Computed values

We ran PET-MAD corrected by r²SCAN, by classical dynamics on 3R β-CuSCN [R3m] (remark: an upper limit) and found that its logarithm of the copper tracer diffusion coefficient D* (or its upper limit) in the pristine crystal at 600 K is -7.32 log₁₀ of cm²/s and its log σ<sub>ion</sub> (or upper bound) for Cu in the ideal lattice from DFT-corrected MLIP MD at T = 600 K is -2.67 S/cm.
We ran HSE on lanthanum aluminate [Imma] and found that its theoretical E<sub>g</sub>^dir is 5.20 eV and its theoretical electronic band gap E<sub>g</sub> with SOC included is 5.13 eV. Experimentally, LaAlO3 (perovskite) has a band gap of 5.6 eV (d-state bandgap). Experimentally, LaAlO3 (perovskite, R-3c) has a band gap of 5.6 eV.
We ran r²SCAN on Lu<sub>2</sub>O<sub>4</sub> [C2/m] and found that its electronic contribution to the dielectric constant from r2SCAN is 3.97.
We ran r²SCAN on the (0001) surface of AgSbTeO6 [P-31c] and found that its IP is 6.0 eV.
When the (01-12) surface plane of Ag<sub>4</sub>CrSn<sub>3</sub>Te<sub>8</sub> (silver chromium tin telluride) [R-3m] (slab: large) is calculated with the study of adsorption in BEEF-vdW (on RPBE's structures), the σ<sub>BEEF</sub>-vdW(ΔE<sub>ads</sub>(H)) is 0.10 eV.
When Mo3As [P4/nmm] is calculated with r²SCAN, the modulus of elasticity in shear is 112 GPa and the Young modulus is 276 GPa.
We ran r²SCAN on MgCo<sub>10</sub>Zn<sub>4</sub>Si<sub>5</sub> (magnesium cobalt zinc silicide) [P4/mmm] and found that its maximum atomic magnetic moment μ<sub>max</sub> is 0.64 μ_B, its J<sub>s</sub> is 0.00 T, its modulus of the electron spin polarization P(E<sub>F</sub>) is 0.00 % and its E(lowest non-FM order) − E(FM) is -14 meV per magnetic atom.
We ran r²SCAN+U on a neutral O vacancy in KSr5Mn6O18 [P63/mcm] and found that its change in net magnetic moment per vacancy is 0.00 μ_B.